First-principles data

According to r²SCAN on HSE06 geometries, a complex of an interstitial H atom and Ga replacing Si in 4H-carborundum (4H polytype, charge -1, spin 1/2, on the quasi-cubic site of Si, about Cs symmetry, nucleus: Si with 4 C at 1.88 to 1.89 Å, 3.97 Å from the atom with the most spin) (remark: this charge is never the stable one) has a Voronoi atomic spin population ρ of 0.017 electrons.